Computed values

Q: What does r2SCAN meta-GGA give for F6 Pt1 Tl2 (#164) (remark: doubtful: two programs disagree under PBEsol)?
A: The shortest distance from Tl to its first shell of neighbours is 2.902 Å.